Simulation summary

1. B8 AlP, -2.25% equibiaxial strain in (112̄0), other strain components zero: WC N(E) within ~0.2 eV of EF 0.138 states/eV per atom
2. tetragonal GeInTi₂ (P4/mmm, No. 123): r²SCAN N(E) within ~0.2 eV of EF 0.463 states/eV per atom, average vF 4.076 10⁵ m/s, shear modulus (VRH average) 39.08 GPa, E_Hill 105.3 GPa, second-order elastic constant C11 203.0 GPa, second-order elastic constant C12 67.04 GPa
3. Ni3Al (Cmmm): LDA N(E) within ~0.2 eV of EF 0.877 states/eV per atom, E − E(Pm3̄m) 71.60 meV/atom
4. orthorhombic MoOs₃ (Pmmn, No. 59): SG4 N(E) within ~0.2 eV of EF 0.780 states/eV per atom
5. WFeNi6 (P4/mmm), at 10 GPa: r²SCAN N(E) within ~0.2 eV of EF 0.882 states/eV per atom, spin polarization near EF -10.81 %, largest on-site spin moment 3.228 μ_B
6. Mn2FePtNi2 (P4mm): PBEsol+SOC N(E) within ~0.2 eV of EF 0.738 states/eV per atom, largest on-site spin moment 3.456 μ_B, maximum on-site orbital magnetic moment (absolute value) 0.063 μ_B
7. cubic AlPt₇ (Fm3̄m, No. 225), uniaxial [111] strain of +2%: LDA (remark: doubtful: the average over energy may be far from the value at the Fermi level itself, and can even change the other way) N(E) within ~0.2 eV of EF 1.097 states/eV per atom
8. Cu2CdSnSe4 (Pmm2), +3% shear strain between [001] and [010]: LDA N(E) within ~0.2 eV of EF 0.103 states/eV per atom, E_strained − E_unstrained 1.682 meV/atom, shear stress 0.751 GPa
9. Cu2NiSn (P4/nmm): PBEsol N(E) within ~0.2 eV of EF 0.450 states/eV per atom, shear modulus (VRH average) 41.24 GPa, E_Hill 113.3 GPa, second-order elastic constant C11 202.0 GPa, second-order elastic constant C12 102.0 GPa, second-order elastic constant C13 143.7 GPa
10. hexagonal CuHfPb (P6₃/mmc, No. 194), in the HfCuSn lattice: LDA N(E) within ~0.2 eV of EF 0.328 states/eV per atom
11. Pt2Cu3 (R-3m): mBEEF N(E) within ~0.2 eV of EF 0.433 states/eV per atom
12. NbMoRuCo (F-43m), +2.4% uniaxial strain along [111]: PBEsol N(E) within ~0.2 eV of EF 1.425 states/eV per atom, average vF 1.718 10⁵ m/s, spin polarization near EF -11.66 %, largest on-site spin moment 0.134 μ_B, E_strained − E_unstrained 0.595 meV/atom, tension-positive uniaxial stress 1.086 GPa
13. tetragonal AlCu₂GeY (I4mm, No. 107), under 5 GPa pressure: PBEsol N(E) within ~0.2 eV of EF 0.313 states/eV per atom
14. tetragonal Ge₂Ir₂U (I4/mmm, No. 139): LDA (remark: not the ground state) N(E) within ~0.2 eV of EF 1.938 states/eV per atom, spin polarization near EF 70.03 %, largest on-site spin moment 1.794 μ_B
15. monoclinic F₆HgTc (C2/m, No. 12), +2.25% [001]/[010] shear strain: r2SCAN+D3(BJ) (remark: doubtful: the average over energy may be far from the value at the Fermi level itself, and can even change the other way) N(E) within ~0.2 eV of EF 1.422 states/eV per atom
16. KNi2S2 (I4/mmm): MS-PBEl N(E) within ~0.2 eV of EF 1.127 states/eV per atom
17. Fe3Ir2Ni5 (P3m1), +1.5% uniaxial strain along [0001]: r²SCAN N(E) within ~0.2 eV of EF 1.089 states/eV per atom, spin polarization near EF -50.43 %, largest on-site spin moment 2.860 μ_B
18. orthorhombic GaPd₂Sc (Cmcm, No. 63): LDA N(E) within ~0.2 eV of EF 0.482 states/eV per atom
19. tetragonal PdPt₅ (P4/mmm, No. 123): r2SCAN+SOC N(E) within ~0.2 eV of EF 1.610 states/eV per atom
20. Cd2OTe (I-42d), +0.75% biaxial strain in the (100) plane: PBEsol N(E) within ~0.2 eV of EF 0.134 states/eV per atom, E_strained − E_unstrained 0.310 meV/atom, average in-plane stress (tensile positive) 0.296 GPa
21. tetragonal Ge₂WZr₂ (P4/mbm, No. 127): r²SCAN N(E) within ~0.2 eV of EF 0.274 states/eV per atom
22. hexagonal Al₂CoSn (P6₃/mmc, No. 194), in the Mg₂CoSn lattice: r²SCAN N(E) within ~0.2 eV of EF 0.386 states/eV per atom, spin polarization near EF 35.38 %, largest on-site spin moment 1.162 μ_B
23. rhombohedral Al₄BN₄Sb (R3m, No. 160), under 1 GPa pressure: r²SCAN N(E) within ~0.2 eV of EF 0.104 states/eV per atom
24. orthorhombic SSe₂SnZn₂ (Imm2, No. 44): r2SCAN-L N(E) within ~0.2 eV of EF 0.187 states/eV per atom
25. trigonal Ag₃Ba₂NiSi₂ (P3m1, No. 156), in the Ba₂NiCu₃Si₂ lattice: SG4 N(E) within ~0.2 eV of EF 0.447 states/eV per atom
26. Zr6N (P-31m), -1% uniaxial strain along [11-20]: PBEsol N(E) within ~0.2 eV of EF 0.924 states/eV per atom, E_strained − E_unstrained 0.967 meV/atom, tension-positive uniaxial stress -1.444 GPa
27. Ca3CuN2O (P4/mmm), +3% uniaxial strain along [001]: LDA N(E) within ~0.2 eV of EF 0.497 states/eV per atom, E_strained − E_unstrained 8.858 meV/atom, tension-positive uniaxial stress 6.338 GPa
28. tetragonal As₂La₂Ni₂SiSn (P4mm, No. 99), biaxially strained by -0.5% in the (001) plane: r2SCAN+SOC N(E) within ~0.2 eV of EF 0.561 states/eV per atom
29. hexagonal CoN (P6₃mc, No. 186): MS-PBEl N(E) within ~0.2 eV of EF 0.593 states/eV per atom, average vF 4.655 10⁵ m/s, E − EZB 41.80 meV/atom
30. monoclinic F₂FeMnSe₂ (Pm, No. 6): r2SCAN-L N(E) within ~0.2 eV of EF 0.737 states/eV per atom, spin polarization near EF -8.97 %, largest on-site spin moment 3.912 μ_B
31. monoclinic Cu₅S (C2/m, No. 12): r²SCAN N(E) within ~0.2 eV of EF 0.265 states/eV per atom, shear modulus (VRH average) 27.53 GPa, E_Hill 76.40 GPa, νH 0.388, vL (polycrystal) 4.359 km/s, S-wave velocity of the polycrystalline material 1.869 km/s
32. Ta4Ni (I4/m): MGGAC N(E) within ~0.2 eV of EF 1.017 states/eV per atom